DFT results

With r2SCAN+SOC, we obtain for Li2ZnSiS2Se2 (space group C2, #5) a ΔHf of -1.07 eV/atom.

With SCAN+rVV10, we obtain for MgVI4 (space group R-3m, #166) (under uniaxial strain of +3.6% in the [11-20] direction) a magnetic moment per atom of 0.50 μ_B/atom.

With r2SCAN, we obtain for HfTiGe2O8 (space group I-4, #82) a softest optical mode frequency at q = 0 (negative if unstable) of 150.7 cm⁻¹, a one-third of the trace of the high-frequency dielectric tensor of 5.166, a directionally averaged long-wavelength refractive index of 2.273 and a linear birefringence (e-ray index minus o-ray index) of -0.092.

Calculations on coesite (SiO2) (space group C2/c) (-0.5% biaxial strain in the (010) plane) with r2SCAN+D4 yield a one-third of the trace of the high-frequency dielectric tensor of 2.544 and a directionally averaged long-wavelength refractive index of 1.595. In experiments on unstrained SiO2 (coesite, C2/c), the refractive index is 1.595 (at 589 nm, mean index, natural mineral). In experiments on unstrained SiO2 (α-quartz, P3121), the electronic permittivity is 2.4.